{"compound": "AuLuO₂", "space_group": "P6₃/mmc", "system": "temperature: 300", "method": "Boltzmann equation in PET-MAD (on a structure that the potential relaxed and DFT didn't)", "direction-averaged lattice thermal conductivity at room temperature from the phonon BTE with a machine-learning interatomic potential [W m-1 K-1]": 16.10, "largest eigenvalue of the κl tensor at room temperature (MLIP + BTE) [W m-1 K-1]": 20.10, "lowest directional lattice thermal conductivity at room temperature from the Boltzmann transport equation with a machine-learning interatomic potential [W m-1 K-1]": 14.1, "anisotropy factor κ_lat(max)/κ_lat(min) at room temperature from the BTE with MLIP force constants": 1.43, "average isotopically pure lattice thermal conductivity at room temperature (BTE, machine-learning potential) [W m-1 K-1]": 16.20, "average phonon linewidth as a percentage of frequency at room temperature from a BTE calculation with a machine learning potential (MLP) [%]": 1.2}
{"compound": "Ru₃Sb₂Ti₂", "space_group": "R3m", "system": "temperature: 300", "method": "Boltzmann equation in PET-MAD (on a structure that the potential relaxed and DFT didn't)", "direction-averaged lattice thermal conductivity at room temperature from the phonon BTE with a machine-learning interatomic potential [W m-1 K-1]": 11.00, "largest eigenvalue of the κl tensor at room temperature (MLIP + BTE) [W m-1 K-1]": 12.10, "lowest directional lattice thermal conductivity at room temperature from the Boltzmann transport equation with a machine-learning interatomic potential [W m-1 K-1]": 8.90, "anisotropy factor κ_lat(max)/κ_lat(min) at room temperature from the BTE with MLIP force constants": 1.37, "average isotopically pure lattice thermal conductivity at room temperature (BTE, machine-learning potential) [W m-1 K-1]": 11.50, "average phonon linewidth as a percentage of frequency at room temperature from a BTE calculation with a machine learning potential (MLP) [%]": 0.4}
{"compound": "LaS₃Y", "space_group": "Pnma", "system": "temperature: 300", "method": "Boltzmann equation in PET-MAD, on a structure that the potential relaxed and DFT didn't", "direction-averaged lattice thermal conductivity at room temperature from the phonon BTE with a machine-learning interatomic potential [W m-1 K-1]": 2.81, "largest eigenvalue of the κl tensor at room temperature (MLIP + BTE) [W m-1 K-1]": 3.80, "lowest directional lattice thermal conductivity at room temperature from the Boltzmann transport equation with a machine-learning interatomic potential [W m-1 K-1]": 2.10, "anisotropy factor κ_lat(max)/κ_lat(min) at room temperature from the BTE with MLIP force constants": 1.81, "average isotopically pure lattice thermal conductivity at room temperature (BTE, machine-learning potential) [W m-1 K-1]": 2.82, "average phonon linewidth as a percentage of frequency at room temperature from a BTE calculation with a machine learning potential (MLP) [%]": 1.8}
{"compound": "Ba₂O₆PbZr", "space_group": "R3̄", "system": "temperature: 300", "method": "Boltzmann equation in PET-OMat (on a structure that the potential relaxed and DFT didn't)", "direction-averaged lattice thermal conductivity at room temperature from the phonon BTE with a machine-learning interatomic potential [W m-1 K-1]": 1.90, "largest eigenvalue of the κl tensor at room temperature (MLIP + BTE) [W m-1 K-1]": 2.00, "lowest directional lattice thermal conductivity at room temperature from the Boltzmann transport equation with a machine-learning interatomic potential [W m-1 K-1]": 1.80, "anisotropy factor κ_lat(max)/κ_lat(min) at room temperature from the BTE with MLIP force constants": 1.11, "average isotopically pure lattice thermal conductivity at room temperature (BTE, machine-learning potential) [W m-1 K-1]": 1.90, "average phonon linewidth as a percentage of frequency at room temperature from a BTE calculation with a machine learning potential (MLP) [%]": 5.4}